PBEsol+DMFT run on copper iron antimonide CuFeSb, (100)-oriented slab, about 8 Å thick, with Ag for the outermost Cu finished: max. long-lived d moment (PM state) = 2.075 μB, maximum equal-time d-shell moment = 2.421 μB
PBEsol+D3(BJ) run on InSbSe (Cm) finished: theoretical largest E_g near the Fermi energy = 0.885 eV, theoretical electronic gap between occupied and empty levels = 0.885 eV
r²SCAN+D4 run on MgZn3Se3Te (P3m1), I substituting for Te, 1 in 4 (remark: doubtful: it includes the strain energy of another functional's geometry) finished: energy of substitution = 1.29 eV
DFT-r2SCAN run on La2GaTe (Cmcm), Al substituting for Ga, 1 in 8 finished: electronic density of states near the Fermi level (within about 0.4 eV) = 0.711 states/eV per atom